Calculated properties

vapor-phase HfCl<sub>3</sub>(OH) splitting into neutral HfCl<sub>3</sub> and OH fragments
functional: PBE0-D3(BJ)//ωB97X-D3(BJ)
remark: not checked against measurements
bond dissociation energy at 0 K: 5.63 eV

Si (silicon), interstitial niobium (Nb<sub>i</sub>), charge +2, spin 3/2, about Td symmetry, nucleus: Nb with 10 Si at 2.49 to 2.79 Å, part of the defect and with the most spin
functional: HSE06
remark: not checked against measurements; sensitive to the k-mesh
quadrupole coupling eQVzz/h of ⁹³Nb: 0.00 MHz

corundum (alumina), antimony incorporated on the aluminum sublattice (SbAl), net spin 1 μB at charge -3 and 0 μB at charge -4, in a metastable form at charge -3
functional: HISS
remark: one charge is never the lowest (negative U); an unsure charge correction; the carrier changes its orbital on the way; such barriers missed their lab check, and real ones can be far lower
classical capture barrier from the configuration-coordinate curves (electron capture at charge -3): 0.00 eV
Marcus capture barrier (electron capture at charge -3): 0.00 eV

m-hafnium oxide, carbon incorporated on the oxygen sublattice (CO), on the O site with 3 Hf neighbours at a mean 2.08 Å, net spin 1 μB at charge +1 and 0 μB at charge 0, in a metastable form at charge 0
functional: DD-r2SCAN
remark: it has rearranged away from the named sites; one charge is never the lowest (negative U); the carrier changes its orbital on the way; the host also self-traps holes; from an extrapolated curve; such barriers missed their lab check, and real ones can be far lower
classical capture barrier from the configuration-coordinate curves (hole capture at charge 0): 1.73 eV

the gas-phase dissociative ionization e⁻ + RuF3 → RuF2 + F⁺ + 2 e⁻
functional: ωB97M-V//ωB97X-D3(BJ)
remark: not checked against measurements
thermochemical threshold energy at 0 K: 20.62 eV

gas-phase dissociation Nb(vinyl)F4 → NbF4 + C2H3
functional: B2GP-PLYP-D3(BJ)//ωB97X-D3(BJ)
remark: not checked against measurements
bond dissociation energy at 0 K: 2.80 eV

ZrSi [Cmcm], interstitial Si
functional: RPBE + transition-state theory with r2SCAN vibrations
remark: the same calculation in r2SCAN missed its lab check on diffusion in compounds; a lower path may exist
log10 of the defect's own diffusion coefficient in cm²/s at 300 °C (along b): -21.8

Ta segregated at the Σ9 (114)[1-10] symmetric tilt grain boundary in bcc Mo, substituting for Mo 3.4 Å from the boundary plane, one solute atom per 0.84 nm²
functional: r2SCAN
remark: this method missed its lab check
segregation energy from a substitutional site in bulk Mo (negative if bound): 0.14 eV

Er-doped polar orthorhombic Hf<sub>0.5</sub>Zr<sub>0.5</sub>O<sub>2</sub> (Pca2₁) with Er on 18.8% of cation sites and charge-compensating vacancies on 4.69% of O sites, stress-free, one quasi-random Hf13Zr13Er6O61 cell, single domain, axis 1 the long one and 3 along the polarization as counted from fluorite
functional: r2SCAN
remark: not checked against measurements; the polar phase is strongly distorted; a more distorted form of the stress-free polar phase is lower
elastic constant C11: 336 GPa
elastic constant C22: 380 GPa
elastic constant C33: 370 GPa
elastic constant C23: 125 GPa
elastic constant C13: 102 GPa
elastic constant C12: 132 GPa

[Co(NH<sub>2</sub>OH)<sub>2</sub>(H<sub>2</sub>O)<sub>4</sub>]²⁺ dissolved in water, octahedral, quartet, ligand bound by 1 O on N and 1 amine N, protonated at O on N and amine N; ligand, in any protonation state: hydroxylamine
functional: B3LYP-D4/C-PCM with no outer waters
highest harmonic wavenumber: 3829 cm-1

gaseous Zn(iBu), name: isobutylzinc
functional: ωB97M-V//ωB97X-D3(BJ)
Zn 4s share of the extra electron's orbital in the relaxed anion: 46 %
C 2p share of the extra electron's orbital in the relaxed anion: 28 %
C 2s share of the extra electron's orbital in the relaxed anion: 6 %
share of the extra electron's orbital in the relaxed anion that lies outside the free atoms' occupied shells: 17 %
root-mean-square radius of the extra electron's orbital in the relaxed anion: 2.4 Å

amorphous InGaZnO_x (In/Ga/Zn molar ratio 5/1/3), In atom (with a share of the trapped electrons; neighbours O at 2.11, 2.23, 2.27 and 2.43 Å; nearest metal In at 2.82 Å; 4.17 Å from the defect) at interstitial H (charge -1; as a hydroxyl; nearest metals In at 2.4 Å, In at 2.6 Å, In at 2.6 Å, Ga at 2.7 Å and In at 3.0 Å)
functional: r2SCAN ΔSCF
remark: not checked against measurements; a learned potential made the glass; the structure isn't a minimum in HSE06; it may ionize in a larger cell; metals trap two of the electrons, and in HSE06 such forms are almost never as stable as charge +1; without the cell's charged background, about 0.2 eV higher per unit of positive charge
core-level In 3d binding-energy shift (relative to its element's mean in the defect-free film): -0.43 eV

CsCl-type LaIn [Pm-3m, No. 221]
functional: RPBE + Boltzmann transport with electron-phonon scattering
remark: the same calculation in r2SCAN missed its lab check on Hall coefficients for a constant mean free path; the lattice has imaginary phonons at 295 K in one or more functionals
ordinary weak-field Hall coefficient at 295 K (negative if electron-like): -11.0 ×10⁻¹⁰ m³/C
phonon-limited Hall mobility at 295 K: 27 cm²/(V s)

freestanding (001)-oriented film of SnO<sub>2</sub> in the α-PbO<sub>2</sub> structure (Pbcn, 4 cation layers thick), indexed on a 4.7 × 5.7 × 5.2 Å cell, bare
functional: LDA on r2SCAN+rVV10 geometries
remark: not checked against measurements
energy of the crystal that it was cut from relative to the bulk rutile (P42/mnm) phase: 36.8 meV per cation

uncovered (111) face of iridium, Cl atom (bonded to Al, and to Ir of the surface) of intact adsorbed AlMeCl2, coverage 0.98 per nm²
functional: PBEsol ΔSCF on r2SCAN+rVV10 geometries
remark: not checked against measurements
core-level Cl 2p3/2 binding-energy shift (relative to Cl bonded to Al in gaseous AlMeCl2, after adding the adsorbate-free surface's work function): -1.69 eV

amorphous Si<sub>3</sub>N<sub>4</sub> with surface densities of 4.3 NH<sub>2</sub> and 4.3 NH per nm², reaction N-H* + SiH2(NEt2)2 → N-SiH(NEt2)2* + H2 (SiH2(NEt2)2 = bis(diethylamino)silane), 2.33 nm² cell, gas at 10 Pa
functional: transition-state theory on HSE06-D3(BJ)//r2SCAN+rVV10
remark: r2SCAN+rVV10 missed its lab check on sticking probabilities; its edge-sharing tetrahedra may be unusually reactive; one patch of a glass that a learned potential made; the slab has a lower form; with estimated vibrations
log10 of the rate constant of the reaction from the adsorbed state in s⁻¹ (250 °C): -0.3

surface step AlH<sub>2</sub>(N(CH<sub>3</sub>)<sub>2</sub>)* → AlH(N(CH<sub>3</sub>)<sub>2</sub>)* + H* on the Al/Ni-terminated NiAl(110) surface
functional: RPBE//rev-vdW-DF2
activation barrier from the adsorbed reactant: 0.12 eV
energy of the transition state relative to the gas-phase reactant: -1.25 eV

a 4-atom Ru cluster on bare α-MoO3(010), lowest form found, unreacted with the surface
functional: r2SCAN+rVV10
remark: this method missed its lab check
binding energy per atom against isolated adatoms (positive if bound): 0.75 eV
energy per atom relative to the bulk metal: 2.13 eV
binding energy per atom against free atoms (positive if bound): 4.54 eV
energy to split into adsorbed clusters of 2 and 2 atoms: 0.76 eV

alpha-ThSi2-type lanthanum disilicide [I4<sub>1</sub>/amd, No. 141], (110) top surface, current in that plane and perpendicular to [1-10], single crystal with fully diffuse surfaces
functional: r2SCAN + a Boltzmann size-effect model
remark: not checked against measurements; its bulk resistivity comes from a calculation that missed its lab check
thin-film resistivity at 295 K (5 nm thick): 40.0 μΩ cm
thin-film resistivity at 295 K (10 nm thick): 32.0 μΩ cm
thin-film resistivity at 295 K (20 nm thick): 27.9 μΩ cm

elementary step Ti(CH<sub>3</sub>)* + H* ⟶ Ti* + CH<sub>4</sub>* on N/Ti-terminated TiN(100)
functional: RPBE//rev-vdW-DF2
remark: this method puts whole depositions too far uphill
reaction energy (each species adsorbed separately): -0.23 eV

RuAl (ruthenium aluminide) [Pm-3m, No. 221], [001]-oriented step edge on the (110) face, unreconstructed, one layer high
functional: RPBE on rescaled PBEsol geometries
remark: the same calculation in r2SCAN+rVV10 missed its lab check
step formation energy per length (extrapolated to an isolated step from terraces 6.3 to 14.7 Å wide): -90.2 meV/Å

vacuum-separated Hf<sub>0.5</sub>Zr<sub>0.5</sub>O<sub>2</sub> (210) slab containing 3 cation planes and constructed from the antipolar orthorhombic structure (space group Pbca), indexed on a 10.0 × 5.2 × 5.1 Å cell, Hf and Zr in alternate planes, bare
functional: one-shot HSE06 on r2SCAN+rVV10 orbitals and geometries
remark: not checked against measurements; it may have no barrier to the lower form; only metastable; the k-mesh can miss a band edge
electron affinity (from the bulk band edge, mean of both faces): 1.12 eV

low-density amorphous structure of InGaZnO<sub>4</sub> at 5.24 grams per cubic centimetre, Ga atom (neighbours O at 1.84, 1.84 and 1.88 Å; nearest metal Zn at 3.04 Å; 1.84 Å from the defect) with the most spin in its sphere at an O vacancy holding one H (charge 0; as H on metal; the missing O was bonded to 1 Ga and 2 Zn; nearest metals Ga at 1.8 Å, Zn at 1.9 Å, Zn at 2.1 Å, Zn at 2.8 Å and Zn at 3.8 Å)
functional: r2SCAN
remark: not checked against measurements; a learned potential made the glass; it may ionize in a larger cell; this method's Ga and In couplings were 30 to 70% too small in two measured radicals; the isotropic part lacks core polarization; this form is never the stable one in HSE06
isotropic ⁶⁹Ga hyperfine coupling: 1338 MHz
principal ⁶⁹Ga hyperfine value (smallest in size): 1290 MHz
principal ⁶⁹Ga hyperfine value (middle in size): 1293 MHz
principal ⁶⁹Ga hyperfine value (largest in size): 1430 MHz

cubic yttrium oxide, sulfur incorporated on the oxygen sublattice (SO)
functional: DD-RSH-CAM
remark: this charge state isn't settled
distance from the S atom to its nearest neighbour, Y (charge -1): 2.49 Å
displacement of the S atom from the lattice site (charge -1): 0.39 Å
distance from the S atom to its nearest neighbour, Y (charge -2): 2.51 Å
displacement of the S atom from the lattice site (charge -2): 0.38 Å

amorphous indium gallium zinc oxide (In:Ga:Zn = 2:3:1 in atomic ratio) with interstitial oxygen, at a site where it rests at charge 0 as a peroxide ion, with O bonded to Ga at 1.95 Å, In at 2.11 Å, and O bonded to Ga at 2.09 Å, In at 2.17 Å, In at 2.27 Å, Fermi level at the conduction band minimum, against ½O2
functional: HSE06 (relaxed in HSE06)
remark: a learned potential made the glass; not checked against measurements, and a related check on crystals missed; one site in one model
formation energy (charge 0): 0.90 eV
formation energy (charge -2): -1.50 eV

SiO<sub>2</sub>/Si(001) stack, mean line of the regular Si atoms inside the Si in a stack
functional: PBEsol on HSE06 geometries
remark: one small model of the interface; the frozen core made Si's shifts 12% too large in test molecules
standard deviation over atoms of the initial-state Si 2p shift: 0.07 eV

Nd-substituted anatase TiO<sub>2</sub> with 2 Nd on the Ti sublattice and 1 vacancy on the O sublattice per 16 f.u., lowest arrangement found, stress-free, space group P1, the ideal anatase cell's axes a ≤ b
functional: PBEsol
remark: not checked against measurements; includes local shifts around the defects
mean polar displacement of Ti along a: 0.021 Å
mean polar displacement of Ti along b: 0.010 Å
mean polar displacement of Ti along c: 0.043 Å

P42/nmc tetragonal HfO<sub>2</sub> containing 3.12% tellurium on the metal sites, stress-free, one quasi-random Hf31TeO64 cell
functional: LDA
remark: the same calculation in r2SCAN+rVV10 missed its lab check
energy relative to the polar Pca21 phase: 73.7 meV per formula unit

the reaction Ti(CH3CH(CH3)O)(CH3C(CH3)O)* → Ti(CH3CH(CH3)O)* + CH3C(CH3)O* on Si-terminated C54-TiSi2(111)
functional: r2SCAN+rVV10//rev-vdW-DF2
remark: the same calculation in rev-vdW-DF2 missed its lab check; the barrier may be too low, as DFT didn't follow the whole path
activation barrier from the adsorbed reactant: 0.87 eV

one aluminum atom on an unsupported 1T-phase ZrS<sub>2</sub> monolayer with one sulfur vacancy on the upper side, where it lands from above
functional: r2SCAN+rVV10
remark: this method missed its lab check
height above the sheet's mid-plane: 2.15 Å

amorphous InGaZnO_x (In/Ga/Zn molar ratio 1/1/2), Zn atom (neighbours O at 1.90, 1.96 and 2.00 Å; nearest metal Zn at 2.56 Å; 1.77 Å from the defect) with the most spin in its sphere at an O vacancy (charge +1; the missing O was bonded to 1 In, 1 Ga and 2 Zn; nearest metals Zn at 1.8 Å, Zn at 2.1 Å, In at 2.1 Å, Ga at 2.4 Å and Zn at 3.5 Å)
functional: HSE06 on r2SCAN geometries
remark: a learned potential made the glass; it may ionize in a larger cell; this form is never the stable one in HSE06
net s spin on the atom (in its PAW sphere): 0.050 electrons
net p spin on the atom (in its PAW sphere): 0.051 electrons
net d spin on the atom (in its PAW sphere): 0.013 electrons

clean (111) facet of Cu, (tert-butyl)(dimethylamino)dimethylsilane adsorbed, 0.88 nm² cell
functional: r2SCAN+rVV10
shortest distance from the molecule's H to the surface's Cu: 2.23 Å
net Bader charge of the adsorbed molecule: 0.02 e